Task: estimate the r2SCAN result for Sc3Ag2 (P4/mmm).
Answer: ρλ along the worst axis 61.2 ×10⁻¹⁶ Ω m²